First-principles data

crystal, symmetry, case, theory, remark, result
lanthanum iron aluminum carbide (La2Fe2Al2C), C2/m, (001)-plane biaxial strain: +0.8%, PBEsol, -, volume 18.3 Å³/atom
PtRh2, I4/mmm, -, SCAN, -, density of states within about 0.2 eV of the Fermi level 1.445 states/eV per atom; mean Fermi velocity 4.620 10⁵ m/s
Au-Tl compound Au5Tl, Cmmm, -, WC+SOC, -, density of states within about 0.2 eV of the Fermi level 0.316 states/eV per atom
ScSeF, C2/m, -, r2SCAN+D3(BJ), -, volume 17.7 Å³/atom
ordered MgSi0.75Ge0.25N2, P1, "under uniaxial strain of +2.4% in the [010] direction, other dimensions fixed", PBEsol, -, static dielectric constant 9.2
ordered Si0.5Ge0.125Sn0.375, Cmm2, -, LDA, -, formation energy 0.12 eV/atom
BaTeSe2, P4mm, (001)-plane biaxial strain: -2%, PET-OMAD-S (machine-learned potential), -, volume 29.3 Å³/atom
gold tin antimonide (AuSnSb), P213, -, HSE06, -, volume 24.7 Å³/atom
ordered InAs0.8Sb0.2, I-4m2, -, LDA, -, volume 28.5 Å³/atom
cobalt palladium copper nitride (CoPdCu2N), P4/mmm, -, PBEsol+DMFT, "doubtful: differences from other cells or methods may come from unequal k-meshes, smearings or other settings", largest lasting moment of a d shell in the paramagnet 1.318 μB; largest instantaneous moment of a d shell 1.677 μB
LaLuCu2O2Te2, P4mm, -, HISS, -, calculated band gap 2.23 eV
La-Ag-Au compound La2AgAu, R-3m, -, r2SCAN, -, "resistivity times mean free path, ρλ (in the basal plane) 15.69 10⁻¹⁶ Ω m²; resistivity times mean free path, ρλ (along c) 10.12 10⁻¹⁶ Ω m²"